When a gain peak (mostly the twist of CH2 bonded to two C; the lower in wavenumber of 2 such) in the infrared difference spectrum (after less before, reacting groups only, field normal to the surface, 20 cm-1 line width) of the step O-H* + Ir(EtCp)(cod) → O-Ir(cod)* + EtCpH (cod = 1,5-cyclooctadiene) on α-cristobalite SiO2(101) surface with 4.9 single silanol groups per nm² (1.6 nm² supercell) is calculated with r2SCAN+rVV10 (remark: not checked against measurements; the product may have lower forms), the increase in infrared intensity per cell (equivalent single line of the same height) is 6.7 km/mol. When a gain peak (mostly the Si-H stretch of SiH bonded to three Si) in the infrared difference spectrum (after less before, reacting groups only, field normal to the surface, 20 cm-1 line width) of the step NH3(g) → NH2* + H* (at the two atoms of one dimer (bare Si and bare Si)) on clean (2 × 1) Si(001) surface (2.4 nm² supercell) is calculated with r2SCAN+rVV10 (remark: not checked against measurements; the product may have lower forms), the increase in infrared intensity per cell (equivalent single line of the same height) is 17 km/mol.